Calculated properties

| compound | symmetry | theory | K0 [GPa] | experimental value |
|---|---|---|---|---|
| Zr2TiAu | P4/mmm | EAM (force field) | 117 | - |
| vanadium tungsten silicide (VW₄Si₃) | I4/mcm | DFT-PBEsol | 274 | - |
| NbS₃SeW | Pm | rVV10 | 54 | - |
| MgHf2Zr | P4mm | PET-OMAD-S (machine-learned potential) | 76 | - |
| Au4Ag2Li2Cd | C2/m | PET-OMAD-S (machine-learned potential) | 99 | - |
| Al₃As₃In₂NSb | Cm | PET-OMAD-S (machine-learned potential) | 67 | - |
| AsCaFRh | P4/nmm | PET-MAD-S 1.6 (machine-learned potential) | 79 | - |
| cobalt palladium platinum selenide (CoPdPt₂Se₆) | R-3 | DFT-r2SCAN | 65 | - |
| cesium potassium platinum telluride (CsKPtTe₂) | Imm2 | HISS | 24 | - |
| tantalum niobium gallium nitride (Ta₃Nb₃Ga₂N₂) | Cm | DFT-r2SCAN | 231 | - |
| AlAs₂B₂P | Imm2 | DFT-r2SCAN | 117 | - |
| Cs2YbCl4 | I4/mmm | DFT-PBEsol | 22 | - |
| α-O₃W | P4/nmm | DFT-PBEsol | 187 | O3W (P21/c): bulk modulus = 27 GPa |
| NiAu4Ag | P4/mmm | EAM (force field) | 145 | - |
| BaGeTe₃ | P-1 | PET-OMAD-S (machine-learned potential) | 17 | - |
| Ba₅SSe₃Te | Cm | PET-OMAD-S (machine-learned potential) | 37 | - |